Calculated properties

| crystal | space group | system | functional | remark | conduction band minimum below the vacuum level [eV] |
|---|---|---|---|---|---|
| monoclinic Pb2P2S7(0 0 1) slab | C2 | 7.3 Å slab | PW91 | - | 3.71 |
| rhombohedral BiSbTe3 | R3m | free-standing 2D crystal, 2 ML | PBE+D3(BJ) | doubtful | 4.40 |
| InN | - | film, in (11-20) orientation,, ca. 7 Å thick, outermost indium exchanged for aluminum | PBEsol | - | 4.47 |
| rhombohedral NaYS2(11-20) slab | R-3m | 5.9 Å slab | r2SCAN | - | 2.67 |